{"compound": "TaSi2C3", "space_group": "Cmc21", "method": "SevenNet-l3i5 (machine-learned potential)", "heat of formation [eV per atom]": -0.1}
{"compound": "Na2MnSiSe4", "space_group": "P-4", "system": "Va(Na)^{0} defect (site 1 of 3), 32-atom cell", "method": "HISS", "computed largest gap near E_F [eV]": 3.131, "computed E_gap (HOMO-LUMO) [eV]": 0.000, "net μ_spin per cell [μ_B]": 1, "largest on-site spin moment [μ_B]": 4.586}
{"compound": "2H-BaNiO3", "space_group": "P63/mmc", "system": "Ca substituting for Ni, 1 in 6", "method": "DD-r²SCANH", "remark": "doubtful: the run may have ended in a false, metastable or unconverged electronic or spin state", "computed largest gap near E_F [eV]": 2.471, "computed E_gap (HOMO-LUMO) [eV]": 0.000}
{"compound": "Sc2ZrN3 (001) surface", "space_group": "Immm", "system": "9.5 Å film", "method": "DFT-r2SCAN", "γ_surf [J/m2]": 2.8}
{"compound": "La8IrPt5", "space_group": "I-4", "method": "DFT-PBEsol", "density of electronic states g(E) within roughly 0.4 eV on either side of the Fermi level [states/eV per atom]": 0.870}
{"compound": "trisilver phosphate", "space_group": "R3c", "system": "Ge(P) defect, 1 in 8", "method": "DFT-HSE06", "remark": "doubtful: it includes the strain energy of another functional's geometry", "substitution energy E_sub [eV]": 4.9}
{"compound": "YC3O6H3", "space_group": "R3m", "system": "Va(C)^{0} defect, 26-atom cell", "method": "PBEsol+SOC", "net μ_spin per cell [μ_B]": 2, "largest on-site spin moment [μ_B]": 1.048, "largest magnitude of the atomic orbital moment μ_L [μ_B]": 0.002}
{"compound": "Y6TaNbO14", "space_group": "C2/m", "system": "neutral O vacancy (site 4 of 5), 44-atom cell, from the pure elements", "method": "MACE-MPA-0 (machine-learned potential)", "formation energy [eV]": 6.5}